r2SCAN gives tetragonal Sn3Y7C2 (space group I4/mmm) a dip position in the reflection spectrum of 390 nm and a R at the reflectance dip of 39 %.